DFT results

DD-r2SCANH gives thallium(I) hexafluorophosphate (TlPF₆) (space group R-3m) a computed minimum vertical band gap of 9.818 eV.
WC gives CsRbH2S2 (space group Pm) a computed minimum vertical band gap of 3.034 eV.